First-principles data

[r²SCAN+rVV10] Hg₄SiO₄ in P-1, #2: calculated minimum direct band gap = 1.75 eV
[DFT-HSE06] La2AcMnPO3Se in P4/nmm: calculated minimum direct band gap = 1.87 eV, D_calc = 6.52 g/cc, signed distance to the hull of all other phases (positive above) = 10 meV atom⁻¹
[DFT-HSE06] AgZn2InSe4 in Pmn21: calculated minimum direct band gap = 1.60 eV
[DFT-r2SCAN] Sr2SbF in I-42d: calculated minimum direct band gap = 1.06 eV
[DFT-r2SCAN] MoRuScO₆ in P2₁/c, #14: calculated minimum direct band gap = 0.29 eV
[DFT-HSE06] PbGeF6 in R-3: calculated minimum direct band gap = 6.95 eV
[DFT-HSE06] Sr5GeAs2 in P-1: calculated minimum direct band gap = 0.18 eV, D_calc = 4.07 g/cc
[r²SCAN+U] LiMnF4 in I41md: calculated minimum direct band gap = 2.17 eV
[DFT-HSE06] TaAg₂XeF₁₁ in P1, #1: calculated minimum direct band gap = 2.83 eV
[DFT-HSE06] Sc3Ga5O12 in Ia-3d: calculated minimum direct band gap = 5.45 eV
[DFT-r2SCAN] PdHf2O5 in P21/c: calculated minimum direct band gap = 1.33 eV
[DFT-r2SCAN] AlZnGeN₃ in P6₁, #169: calculated minimum direct band gap = 2.47 eV
[DFT-HSE06] Li₂₄Zr₆O₂₉ in P1, #1: calculated minimum direct band gap = 4.59 eV
[r²SCAN+rVV10] WInBiSe₅ in P3, #143: calculated minimum direct band gap = 0.92 eV
[r²SCAN+rVV10] Sc₂Mg₂Se₅ in P-3m1, #164: calculated minimum direct band gap = 2.02 eV
[r²SCAN+U] In₂FeMnO₆ in P31m, #157: calculated minimum direct band gap = 0.99 eV
[DFT-HSE06] RuInO₄ in P2₁/c, #14: calculated minimum direct band gap = 1.90 eV
[DFT-HSE06] Cd4TeSe3 in Cm: calculated minimum direct band gap = 1.26 eV, calculated electronic band gap Eg with SOC included = 1.09 eV
[r²SCAN+rVV10] TiP₃N₆ in P2₁, #4: calculated minimum direct band gap = 0.36 eV
[r²SCAN+U] TiInO₃ in P2₁/c, #14: calculated minimum direct band gap = 3.12 eV
[DFT-HSE06] Be4AlO4N in P3m1: calculated minimum direct band gap = 6.99 eV
[DFT-r2SCAN] Mn₂MgK₂P₂F₂ in I4/mmm, #139: calculated minimum direct band gap = 1.31 eV
[DFT-HSE06] W₇Ag₂₆O₃₄ in C2, #5: calculated minimum direct band gap = 2.61 eV, calculated electronic band gap Eg with SOC included = 2.58 eV, D_calc = 7.03 g/cc, signed distance to the hull of all other phases (positive above) = 21 meV atom⁻¹
[DFT-HSE06] TaAg₂SbO₆ in Imm2, #44: calculated minimum direct band gap = 2.42 eV
[DFT-HSE06] BaMgSe2 in Pnma: calculated minimum direct band gap = 2.52 eV
[DFT-HSE06] LaLi₆As₃ in R-3m, #166: calculated minimum direct band gap = 1.49 eV, calculated electronic band gap Eg with SOC included = 0.85 eV
[DFT-HSE06] NiBeO₂ in P2/m, #10: calculated minimum direct band gap = 3.72 eV, D_calc = 4.92 g/cc, signed distance to the hull of all other phases (positive above) = 230 meV atom⁻¹
[r²SCAN+rVV10] SnSrP₂ in P2₁2₁2₁, #19: calculated minimum direct band gap = 2.00 eV
[DFT-r2SCAN] TaHfN₃ in Ibca, #73: calculated minimum direct band gap = 1.09 eV
[DFT-HSE06] ordered Cs₁.₅Li₀.₅Sr₃Si₈ in I-42d, #122: calculated minimum direct band gap = 1.76 eV, calculated electronic band gap Eg with SOC included = 1.74 eV
[r²SCAN+rVV10] Pt₂S₅ in P2₁/m, #11, ISPIN = 1: calculated minimum direct band gap = 0.92 eV
[DFT-HSE06] B₅C₃₆N₅ in P1, #1: calculated minimum direct band gap = 0.52 eV